Simulation summary

IrCu6 in R-3m, No. 166 was studied in PET-MAD-S 1.6 (machine-learned potential), where its mean atomic volume equals 12.0 Å^3/atom.
La3SnC2 in I4/mmm was studied in DFT-HSE06, where its electronic density of states near the Fermi level (within about 0.2 eV) equals 0.212 states/eV per atom.